CdMoF6 (R-3) / WC / maximum atom-resolved spin moment: 1.544 μB
BaP3 (P21/c) / revTPSS / optical transition energy (median): 3.941 eV
RbTlSc2Se4 (P-6m2) / GAM / compression modulus: 37 GPa
Ba2Au5BiSb2 (P-4m2) / DFT-LDA / calculated bandgap: 0.00 eV
Nb4MoSi3 (I4/mcm) / GGA-PBEsol / formation enthalpy: -0.69 eV/atom
MnCo3 (R-3m) / PBEsol+DMFT / highest long-lived on-site d-electron moment in the paramagnetic (PM) phase: 2.874 μB / largest instantaneous d-shell moment m_inst: 3.265 μB
Mn4GaGe3 (R3) / GGA-PBEsol / formation enthalpy: -0.16 eV/atom
ordered HfSe1.25S0.75 (Pm), ordered, space group Pm, 46% unlike pairs / PET-OMAD-S+D3(BJ) (machine-learned potential) / volume per atom: 22.0 Å³/atom
ordered Sn0.5Ge0.5 (P63mc) / PET-OMAD-S (machine-learned potential) / S-wave velocity of the polycrystalline material: 2.083 km/s / Debye temperature derived from elastic moduli: 226.4 K
AgZnTaO4 (I-4) / LAK (remark: doubtful: it includes the strain energy of another functional's geometry) / formation enthalpy: -2.11 eV/atom
AgPt (P4/mmm) / GGA-PBEsol / volume per atom: 15.7 Å³/atom
V7Mo2 (C2/m), at 4 GPa / GGA-PBEsol / volume per atom: 13.2 Å³/atom
VRuGa (P63/mmc) / r²SCAN / C33: 438.3 GPa / C44: 17.08 GPa / ν_VRH: 0.387
GeSe (P63/mmc) / TM / calculated bandgap: 0.00 eV [lab value: GeSe (orthorhombic, Pnma): band gap 1.16 eV]
ZrAu3 (Pmmn) / GGA-PBEsol / formation enthalpy: -0.56 eV/atom
WAg2Ni2 (C2/m) / GGA-PBEsol / volume per atom: 13.8 Å³/atom